Calculated properties

compound & symmetry & case & method & result \\
\hline
MgPtPdGe & F-43m & (110) surface, 4.4 Å film & PBEsol & surface energy 0.91 J m-2 \\
orthorhombic Mn$_2$Ni$_5$Si & Pbam, No. 55 & neutral V$_{Mn}$, 32-atom cell & HSE06 & D(E) averaged from about 0.4 eV below to about 0.4 eV above E$_F$ 0.249 states/eV per atom; spin polarisation in the vicinity of the Fermi level 2.85 %; total spin magnetic moment of the cell 38.92 Bohr magnetons; highest spin moment of any atom 3.935 Bohr magnetons \\
tetragonal CuInPd$_2$ & I4/mmm, No. 139 & neutral Pd$_{Cu}$, 32-atom cell, from the pure elements & r2SCAN & formation enthalpy -0.34 eV \\
Ag9In2Bi & P4/mmm & neutral In vacancy, 24-atom cell & PBEsol & D(E) averaged from about 0.4 eV below to about 0.4 eV above E$_F$ 0.300 states/eV per atom \\